DFT results

barium iron cobalt arsenide BaFeCoAs2 [I-4m2], (100) surface plane, 5.9 Å film by optB86b-vdW (remark: doubtful) → DOS near EF (about ±0.2 eV) 1.133 states/eV per atom